DFT results

DFT (PBE) gives MgFe₄As₁₀ (space group R3m, rhombohedral) an atomic volume of 20.4 A^3/atom.
r2SCAN meta-GGA gives Hf3ZrO8 (space group P-4m2) an atomic volume of 11.0 A^3/atom.
MACE-MPA-0 (machine-learned potential) predicts that GdScFe₄ (space group F4̄3m, cubic) (at 12 GPa) (remark: not the ground state) has an atomic volume of 14.0 A^3/atom.
MACE-MPA-0+D3(BJ) (machine-learned potential) gives Mg5Zn3O8 (space group R3m) an atomic volume of 9.6 A^3/atom.